{"formula": "an O dangling bond (backed by one Si) with added F near the interface of SiO2 on Si(001) (model 3)", "case": "5.4 Å into the amorphous SiO2 from interface 1", "xc": "HSE06", "remark": "one site in one model; the passivant doesn't stay bonded at the defect; the defect moves or rebonds away from this site", "total spin magnetic moment (q = -1) [μ_B]": 1, "d(F–Si), shortest bond of the F atom, q = -1 [Å]": 1.671, "IAO-based partial atomic charge on F at total charge -1 [e]": -0.60, "maximum Hirshfeld spin moment on a single atom (O), charge state -1 [μ_B]": 0.82}
{"formula": "O vacancy with added H near the interface of orthorhombic Hf0.5Zr0.5O2(100) on amorphous SiO2", "case": "orthorhombic Hf0.5Zr0.5O2 side, distance to interface 1 = 5.9 Å", "xc": "HSE06", "remark": "one site in one model; the passivant doesn't stay bonded at the defect; its depth differs with its charge", "total spin magnetic moment (q = +2) [μ_B]": 1, "d(H–O), shortest bond of the H atom, q = +2 [Å]": 0.967, "IAO-based partial atomic charge on H at total charge +2 [e]": 0.36, "maximum Hirshfeld spin moment on a single atom (Zr), charge state +2 [μ_B]": 0.29}
{"formula": "interstitial In atom in the vicinity of the a-Al2O3/a-InGaZn4O7 interface", "case": "located 1.6 Å inside the amorphous InGaZn4O7 layer from interface 2, coordinated by 5 O at charge +3 and by 4 O + 1 Zn at charge +1", "xc": "HSE06", "remark": "one site in one model; the defect moves or rebonds away from this site", "total spin magnetic moment (q = +1) [μ_B]": 0.00, "d(In–O), shortest bond of the In atom, q = +1 [Å]": 2.119, "IAO-based partial atomic charge on In at total charge +1 [e]": 0.55}
{"formula": "Fe interstitial inside the layer of free-standing monolayer 1T-PtSe2", "xc": "HSE06", "remark": "the spin is unsure; such sites, shapes and spins missed their lab check", "total spin magnetization for charge state 0 [μ_B]": 6}
{"formula": "O vacancy with added H near the interface of SiO2 on the polar faces of 4H-SiC (model 3)", "case": "in a-SiO2 0.8 Å from interface 1, the Si-face 4H-SiC(0001)/a-SiO2 interface", "xc": "HSE06", "remark": "one site in one model; its depth differs with its charge", "total spin magnetic moment (q = -1) [μ_B]": 0.00, "d(H–Si), shortest bond of the H atom, q = -1 [Å]": 1.469, "IAO-based partial atomic charge on H at total charge -1 [e]": -0.20}
{"formula": "1H-MoS2 monolayer (free-standing) with two nearest-possible S vacancies on opposite faces, plus one P atom", "case": "at the transition state for permeation", "xc": "r2SCAN+rVV10", "remark": "bonds of the sheet break open", "net magnetic moment [μ_B]": 1}
{"formula": "a Mo vacancy near the interface of amorphous SiO2 on monolayer MoS2", "case": "3.1 Å into the monolayer MoS2 from interface 2, at a site bonded to 6 S", "xc": "HSE06+D3(BJ)", "remark": "one site in one model", "total spin magnetic moment (q = +1) [μ_B]": 3, "minimum sulfur–sulfur separation across the vacancy in the +1 charge state [Å]": 2.07, "maximum Hirshfeld spin moment on a single atom (Mo), charge state +1 [μ_B]": 0.56}
{"formula": "1H-MoS2 monolayer (free-standing) with two nearest-possible S vacancies on opposite faces, plus one Br atom", "case": "at the transition state for permeation", "xc": "RPBE-D3(0) on r2SCAN+rVV10 geometries", "remark": "bonds of the sheet break open; new bonds form within the sheet", "net magnetic moment [μ_B]": 1}
{"formula": "Ge vacancy near the relaxed Si0.25Ge0.75(001)/SiO2 interface", "case": "9.0 Å deep in Si0.25Ge0.75 from interface 2, site coordinated by 3 Ge and 1 Si", "xc": "HSE06", "remark": "one site in one model", "total spin magnetic moment (q = -4) [μ_B]": 0.00, "minimum germanium–germanium separation across the vacancy in the -4 charge state [Å]": 2.99}
{"formula": "a regular Si-Si bond with added H near the interface of SiO2 on Si0.75Ge0.25(001) strained to Si", "case": "1.5 Å into the Si0.75Ge0.25 from interface 1", "xc": "HSE06", "remark": "one site in one model; the passivant doesn't stay bonded at the defect; the defect moves or rebonds away from this site", "total spin magnetic moment (q = 0) [μ_B]": 1, "d(H–Ge), shortest bond of the H atom, q = 0 [Å]": 1.578, "IAO-based partial atomic charge on H at total charge 0 [e]": -0.06, "maximum Hirshfeld spin moment on a single atom (Ge), charge state 0 [μ_B]": 0.41}
{"formula": "O vacancy near the interface of HfO2/SiO2 on Si(001) (model 2)", "case": "in amorphous HfO2, 0.3 Å away from interface 3, which is the second interface between SiO2 and HfO2, with 3 bonds to Hf", "xc": "HSE06", "remark": "one site in one model", "total spin magnetic moment (q = 0) [μ_B]": 0.00, "minimum hafnium–hafnium separation across the vacancy in the 0 charge state [Å]": 3.26}
{"formula": "V_N near the Si3N4/GaN(1-100) interface", "case": "in GaN, 3.4 Å from interface 2, bonded to 4 Ga atoms", "xc": "HSE06", "remark": "one site in one model", "total spin magnetic moment (q = 0) [μ_B]": 1, "minimum gallium–gallium separation across the vacancy in the 0 charge state [Å]": 2.93, "maximum Hirshfeld spin moment on a single atom (Ga), charge state 0 [μ_B]": 0.17}
{"formula": "V_In near the Al2O3/In0.5Ga0.5As(110) interface", "case": "interface 2 (lower In0.5Ga0.5As (110) vs Al2O3), 7.0 Å into In0.5Ga0.5As, site with 4 As bonds", "xc": "HSE06", "remark": "one site in one model", "total spin magnetic moment (q = -2) [μ_B]": 1, "minimum arsenic–arsenic separation across the vacancy in the -2 charge state [Å]": 3.57, "maximum Hirshfeld spin moment on a single atom (As), charge state -2 [μ_B]": 0.51}
{"formula": "interstitial H in the near-interface region of the HfO2/In-terminated InAs(001) system", "case": "6.2 Å into the InAs from interface 1, the upper cation-terminated (001) face of InAs against HfO2, bonded to 1 As at charge +1, bonded to 1 In at charge -1", "xc": "HSE06", "remark": "one site in one model; its depth differs with its charge", "total spin magnetic moment (q = -1) [μ_B]": 0.00, "d(H–In), shortest bond of the H atom, q = -1 [Å]": 1.900, "IAO-based partial atomic charge on H at total charge -1 [e]": -0.24}
{"formula": "Si dangling bond (backed by three O) with B in place of the Si near the interface of SiO2 on Si0.5Ge0.5(001) strained to Si", "case": "3.2 Å deep in a-SiO2, measured from interface 2", "xc": "HSE06", "remark": "one site in one model", "total spin magnetic moment (q = 0) [μ_B]": 0.00, "d(B–O), shortest bond of the B atom, q = 0 [Å]": 1.366, "IAO-based partial atomic charge on B at total charge 0 [e]": 0.74}
{"formula": "V_O + N near the interface of a-Al2O3 on a-InGa3Zn2O8", "case": "1.1 Å deep in a-InGa3Zn2O8, measured from interface 1", "xc": "HSE06", "remark": "one site in one model; the passivant doesn't stay bonded at the defect", "total spin magnetic moment (q = +5) [μ_B]": 0.00, "d(N–O), shortest bond of the N atom, q = +5 [Å]": 1.231, "IAO-based partial atomic charge on N at total charge +5 [e]": 0.40}